formula, symmetry, system, theory, remark, result
rhombohedral CdSiSeTe2, R3m, "sheet, layer number N = 1", rev-vdW-DF2, -, energy of formation -0.03 eV/atom
AuSn4, -, "(001) film, ~10 Å thick, outermost Sn replaced by Sb", DFT-r2SCAN, -, work function 4.25 eV
L21 MnAu2Al (110) surface, -, 6.8 Å slab, RPBE, -, net moment 1.05 μB/atom
monoclinic ordered W0.5Mo0.5S2, C2/m, "sheet, layer number N = 1", DFT-PBE, doubtful: it includes the strain energy of another functional's geometry, energy of formation -0.91 eV/atom